crystal  method  remark  result
γ-AgI(110) covered by tetragonal HgCdTe<sub>2</sub>(100) [zincblende (110)], lattice match 2  HSE06 hybrid DFT  not checked against measurements  valence band discontinuity ΔE<sub>v</sub> (positive if higher in HgCdTe<sub>2</sub>) 0.56 eV; conduction band discontinuity ΔE<sub>c</sub> (positive if higher in HgCdTe<sub>2</sub>) -1.25 eV
cubic InSb(110) covered by tetragonal HgCdTe<sub>2</sub>(100) [zincblende (110)], lattice match 2  r2SCAN+rVV10 with HSE06 band edges  not checked against measurements  valence band discontinuity ΔE<sub>v</sub> (positive if higher in HgCdTe<sub>2</sub>) -0.45 eV; conduction band discontinuity ΔE<sub>c</sub> (positive if higher in HgCdTe<sub>2</sub>) -0.11 eV
hexagonal MoTe<sub>2</sub>(0001) covered by orthorhombic SiS<sub>2</sub>(100)  r2SCAN+rVV10 with HSE06 band edges  -  valence band discontinuity ΔE<sub>v</sub> (positive if higher in SiS<sub>2</sub>) -1.77 eV; conduction band discontinuity ΔE<sub>c</sub> (positive if higher in SiS<sub>2</sub>) 0.90 eV
post-perovskite CaPtO<sub>3</sub>(010) covered by tetragonal Ba<sub>2</sub>ZrO<sub>4</sub>(001)  r2SCAN+rVV10 with HSE06 band edges  -  valence band discontinuity ΔE<sub>v</sub> (positive if higher in Ba<sub>2</sub>ZrO<sub>4</sub>) -0.56 eV; conduction band discontinuity ΔE<sub>c</sub> (positive if higher in Ba<sub>2</sub>ZrO<sub>4</sub>) 0.94 eV
orthorhombic LaGaO<sub>3</sub>(110) covered by hexagonal WSe<sub>2</sub>(0001)  r2SCAN+rVV10 with HSE06 band edges  -  valence band discontinuity ΔE<sub>v</sub> (positive if higher in WSe<sub>2</sub>) 2.13 eV; conduction band discontinuity ΔE<sub>c</sub> (positive if higher in WSe<sub>2</sub>) -1.96 eV
TiSi2-type RuAl<sub>2</sub>(111) covered by cubic KCl(110)  r2SCAN+rVV10 with HSE06 band edges  -  valence band discontinuity ΔE<sub>v</sub> (positive if higher in KCl) -5.26 eV; conduction band discontinuity ΔE<sub>c</sub> (positive if higher in KCl) 0.74 eV
SnSe(010) (Cmcm) covered by orthorhombic RuP<sub>2</sub>(101)  r2SCAN+rVV10 with HSE06 band edges  -  valence band discontinuity ΔE<sub>v</sub> (positive if higher in RuP<sub>2</sub>) -0.37 eV; conduction band discontinuity ΔE<sub>c</sub> (positive if higher in RuP<sub>2</sub>) 0.18 eV
P4/nmm BaHCl(001) on Pa-3 MgSe2(100)  r2SCAN+rVV10 with HSE06 band edges  -  valence band discontinuity ΔE<sub>v</sub> (positive if higher in BaHCl) -1.76 eV; conduction band discontinuity ΔE<sub>c</sub> (positive if higher in BaHCl) 0.01 eV
tetragonal InGaAs<sub>2</sub>(112) [zincblende (110)] covered by cubic GaSb(110), lattice match 2  r2SCAN+rVV10  not checked against measurements  valence band discontinuity ΔE<sub>v</sub> (positive if higher in GaSb) 0.55 eV; conduction band discontinuity ΔE<sub>c</sub> (positive if higher in GaSb) 0.61 eV
cubic InSb(110) covered by zircon-type GdVO<sub>4</sub>(100)  r2SCAN+rVV10 with HSE06 band edges  4f levels left out  valence band discontinuity ΔE<sub>v</sub> (positive if higher in GdVO<sub>4</sub>) -4.06 eV; conduction band discontinuity ΔE<sub>c</sub> (positive if higher in GdVO<sub>4</sub>) 0.31 eV
Ia-3 Gd2O3(110) on P21/c Sr2B2O5(001)  r2SCAN+rVV10 with HSE06 band edges  4f levels left out  valence band discontinuity ΔE<sub>v</sub> (positive if higher in Gd<sub>2</sub>O<sub>3</sub>) 0.34 eV; conduction band discontinuity ΔE<sub>c</sub> (positive if higher in Gd<sub>2</sub>O<sub>3</sub>) -0.43 eV
cubic BaS(100) covered by orthorhombic Sc<sub>2</sub>Se<sub>3</sub>(001)  r2SCAN+rVV10 with HSE06 band edges  -  valence band discontinuity ΔE<sub>v</sub> (positive if higher in Sc<sub>2</sub>Se<sub>3</sub>) 0.57 eV; conduction band discontinuity ΔE<sub>c</sub> (positive if higher in Sc<sub>2</sub>Se<sub>3</sub>) -1.24 eV
I-42d AgAlS2(101) on Amm2 BaTiO3(010)  r2SCAN+rVV10 with HSE06 band edges  -  valence band discontinuity ΔE<sub>v</sub> (positive if higher in AgAlS<sub>2</sub>) 2.55 eV; conduction band discontinuity ΔE<sub>c</sub> (positive if higher in AgAlS<sub>2</sub>) 2.23 eV
cubic GaN(110) covered by rhombohedral BiFeO<sub>3</sub>(11-20)  r2SCAN+rVV10 with HSE06 band edges  -  valence band discontinuity ΔE<sub>v</sub> (positive if higher in BiFeO<sub>3</sub>) -0.56 eV; conduction band discontinuity ΔE<sub>c</sub> (positive if higher in BiFeO<sub>3</sub>) -0.18 eV
I4/mmm Sr2ZnN2(110) on R-3m KLaTe2(10-14)  r2SCAN+rVV10 with HSE06 band edges  -  valence band discontinuity ΔE<sub>v</sub> (positive if higher in Sr<sub>2</sub>ZnN<sub>2</sub>) -0.41 eV; conduction band discontinuity ΔE<sub>c</sub> (positive if higher in Sr<sub>2</sub>ZnN<sub>2</sub>) -0.75 eV
monoclinic ScNbO<sub>4</sub>(110) covered by cubic ZrO<sub>2</sub>(110)  r2SCAN+rVV10 with HSE06 band edges  -  valence band discontinuity ΔE<sub>v</sub> (positive if higher in ZrO<sub>2</sub>) 0.46 eV; conduction band discontinuity ΔE<sub>c</sub> (positive if higher in ZrO<sub>2</sub>) 0.32 eV
P4/mmm K2PtCl4(111) on R-3m AgScO2(01-12)  r2SCAN+rVV10 with HSE06 band edges  -  valence band discontinuity ΔE<sub>v</sub> (positive if higher in K<sub>2</sub>PtCl<sub>4</sub>) -0.35 eV; conduction band discontinuity ΔE<sub>c</sub> (positive if higher in K<sub>2</sub>PtCl<sub>4</sub>) -0.80 eV
cubic GaP(111)B covered by trigonal La<sub>2</sub>O<sub>3</sub>(0001)  r2SCAN+rVV10 with HSE06 band edges  -  valence band discontinuity ΔE<sub>v</sub> (positive if higher in La<sub>2</sub>O<sub>3</sub>) -2.39 eV; conduction band discontinuity ΔE<sub>c</sub> (positive if higher in La<sub>2</sub>O<sub>3</sub>) 0.67 eV
cubic CrN(100) covered by cubic GaAs(110)  r2SCAN+rVV10 with HSE06 band edges  -  valence band discontinuity ΔE<sub>v</sub> (positive if higher in GaAs) 0.27 eV; conduction band discontinuity ΔE<sub>c</sub> (positive if higher in GaAs) -0.04 eV
C2/c Li3TaO4(001) on Fd-3m Si(100)  r2SCAN+rVV10 with HSE06 band edges  -  valence band discontinuity ΔE<sub>v</sub> (positive if higher in Li<sub>3</sub>TaO<sub>4</sub>) -4.42 eV; conduction band discontinuity ΔE<sub>c</sub> (positive if higher in Li<sub>3</sub>TaO<sub>4</sub>) 0.62 eV
Fm-3m ZrO2(110) on F-43m GaAs(110)  r2SCAN+rVV10 with HSE06 band edges  -  valence band discontinuity ΔE<sub>v</sub> (positive if higher in ZrO<sub>2</sub>) -2.68 eV; conduction band discontinuity ΔE<sub>c</sub> (positive if higher in ZrO<sub>2</sub>) 1.01 eV
rhombohedral InSe(0001) covered by tetragonal BaMoO<sub>4</sub>(101)  r2SCAN+rVV10 with HSE06 band edges  -  valence band discontinuity ΔE<sub>v</sub> (positive if higher in BaMoO<sub>4</sub>) -1.08 eV; conduction band discontinuity ΔE<sub>c</sub> (positive if higher in BaMoO<sub>4</sub>) 3.32 eV
P63/mmc BaAgP(10-10) on P-4m2 InGaAs2(100) [zincblende (110)]  r2SCAN+rVV10 with HSE06 band edges  -  valence band discontinuity ΔE<sub>v</sub> (positive if higher in BaAgP) 0.67 eV; conduction band discontinuity ΔE<sub>c</sub> (positive if higher in BaAgP) 0.85 eV
monoclinic MgGeO<sub>3</sub>(11-1) covered by wurtz-stannite Cu<sub>2</sub>HgSiSe<sub>4</sub>(010)  r2SCAN+rVV10 with HSE06 band edges  -  valence band discontinuity ΔE<sub>v</sub> (positive if higher in Cu<sub>2</sub>HgSiSe<sub>4</sub>) 3.17 eV; conduction band discontinuity ΔE<sub>c</sub> (positive if higher in Cu<sub>2</sub>HgSiSe<sub>4</sub>) -0.37 eV
F-43m AlP(110) on I-42d ZnGeAs2(110)  r2SCAN+rVV10 with HSE06 band edges  not checked against measurements  valence band discontinuity ΔE<sub>v</sub> (positive if higher in AlP) -1.35 eV; conduction band discontinuity ΔE<sub>c</sub> (positive if higher in AlP) -0.11 eV
tetragonal MgSiAs<sub>2</sub>(100) covered by rhombohedral Al<sub>6</sub>Ge<sub>5</sub>(10-11)  r2SCAN+rVV10 with HSE06 band edges  -  valence band discontinuity ΔE<sub>v</sub> (positive if higher in Al<sub>6</sub>Ge<sub>5</sub>) 0.70 eV; conduction band discontinuity ΔE<sub>c</sub> (positive if higher in Al<sub>6</sub>Ge<sub>5</sub>) -0.25 eV
hexagonal CdSe(0001)A covered by hexagonal Li<sub>3</sub>As(0001)  r2SCAN+rVV10 with HSE06 band edges  -  valence band discontinuity ΔE<sub>v</sub> (positive if higher in Li<sub>3</sub>As) 1.16 eV; conduction band discontinuity ΔE<sub>c</sub> (positive if higher in Li<sub>3</sub>As) 0.78 eV
rhombohedral Sr<sub>2</sub>NI(0001) covered by rhombohedral MoS<sub>2</sub>(0001)  r2SCAN+rVV10 with HSE06 band edges  -  valence band discontinuity ΔE<sub>v</sub> (positive if higher in MoS<sub>2</sub>) 0.60 eV; conduction band discontinuity ΔE<sub>c</sub> (positive if higher in MoS<sub>2</sub>) -0.79 eV
monoclinic LuNbO<sub>4</sub>(010) covered by monoclinic HfZrO<sub>4</sub>(001) [ferroelectric hafnia (100)]  r2SCAN+rVV10 with HSE06 band edges  -  valence band discontinuity ΔE<sub>v</sub> (positive if higher in HfZrO<sub>4</sub>) 0.16 eV; conduction band discontinuity ΔE<sub>c</sub> (positive if higher in HfZrO<sub>4</sub>) 0.68 eV
cubic ScAuSn(110) covered by orthorhombic Sb<sub>2</sub>Se<sub>3</sub>(100)  r2SCAN+rVV10 with HSE06 band edges  -  valence band discontinuity ΔE<sub>v</sub> (positive if higher in Sb<sub>2</sub>Se<sub>3</sub>) -1.09 eV; conduction band discontinuity ΔE<sub>c</sub> (positive if higher in Sb<sub>2</sub>Se<sub>3</sub>) 0.09 eV
orthorhombic InVO<sub>4</sub>(011) covered by hexagonal ZnO(11-20)  r2SCAN+rVV10 with HSE06 band edges  -  valence band discontinuity ΔE<sub>v</sub> (positive if higher in ZnO) 1.13 eV; conduction band discontinuity ΔE<sub>c</sub> (positive if higher in ZnO) -1.00 eV
I-42m Zr3GeO8(001) on R-3m BaTiF6(10-10)  r2SCAN+rVV10 with HSE06 band edges  -  valence band discontinuity ΔE<sub>v</sub> (positive if higher in Zr<sub>3</sub>GeO<sub>8</sub>) 2.09 eV; conduction band discontinuity ΔE<sub>c</sub> (positive if higher in Zr<sub>3</sub>GeO<sub>8</sub>) 1.17 eV